Calculated properties

ZrAg4Zn5 intermetallic (P4/mmm) by r2SCAN → interband part of Im ε(ω) at a photon energy of 0.5 eV 94, interband part of Im ε(ω) at a photon energy of 0.75 eV 68, interband part of Im ε(ω) at a photon energy of 1 eV 47, interband part of Im ε(ω) at a photon energy of 1.25 eV 23, interband part of Im ε(ω) at a photon energy of 1.5 eV 12, interband part of Im ε(ω) at a photon energy of 2 eV 7.1
Ca3PdAl3Si2 (calcium palladium aluminum silicide) (P-62m) by r2SCAN → interband part of Im ε(ω) at a photon energy of 0.5 eV 8.0, interband part of Im ε(ω) at a photon energy of 0.75 eV 7.0, interband part of Im ε(ω) at a photon energy of 1 eV 19, interband part of Im ε(ω) at a photon energy of 1.25 eV 32, interband part of Im ε(ω) at a photon energy of 1.5 eV 25, interband part of Im ε(ω) at a photon energy of 2 eV 23
Ge2 H1 La2 Sc2 (I4/mmm) by r2SCAN → interband part of Im ε(ω) at a photon energy of 0.5 eV 22, interband part of Im ε(ω) at a photon energy of 0.75 eV 18, interband part of Im ε(ω) at a photon energy of 1 eV 16, interband part of Im ε(ω) at a photon energy of 1.25 eV 14, interband part of Im ε(ω) at a photon energy of 1.5 eV 18, interband part of Im ε(ω) at a photon energy of 2 eV 16
MnAl2Si (manganese aluminum silicide) (P6_3/mmc) by r2SCAN → interband part of Im ε(ω) at a photon energy of 0.5 eV 39, interband part of Im ε(ω) at a photon energy of 0.75 eV 26, interband part of Im ε(ω) at a photon energy of 1 eV 20, interband part of Im ε(ω) at a photon energy of 1.25 eV 14, interband part of Im ε(ω) at a photon energy of 1.5 eV 10, interband part of Im ε(ω) at a photon energy of 2 eV 8.9
ordered ScSb0.5P0.5 (R-3m) by r2SCAN → interband part of Im ε(ω) at a photon energy of 0.5 eV 10, interband part of Im ε(ω) at a photon energy of 0.75 eV 12, interband part of Im ε(ω) at a photon energy of 1 eV 12, interband part of Im ε(ω) at a photon energy of 1.25 eV 14, interband part of Im ε(ω) at a photon energy of 1.5 eV 14, interband part of Im ε(ω) at a photon energy of 2 eV 11
Sc3Pd2Zn4 (C2/m) by r2SCAN → interband part of Im ε(ω) at a photon energy of 0.5 eV 55, interband part of Im ε(ω) at a photon energy of 0.75 eV 36, interband part of Im ε(ω) at a photon energy of 1 eV 36, interband part of Im ε(ω) at a photon energy of 1.25 eV 29, interband part of Im ε(ω) at a photon energy of 1.5 eV 24, interband part of Im ε(ω) at a photon energy of 2 eV 15
YAgAu2Al2 intermetallic (P-3m1) by r2SCAN → interband part of Im ε(ω) at a photon energy of 3 eV 8.6, interband part of Im ε(ω) at a photon energy of 5 eV 8.4
AgZn2Ga3 intermetallic (Fddd) by r2SCAN → interband part of Im ε(ω) at a photon energy of 3 eV 15, interband part of Im ε(ω) at a photon energy of 5 eV 2.7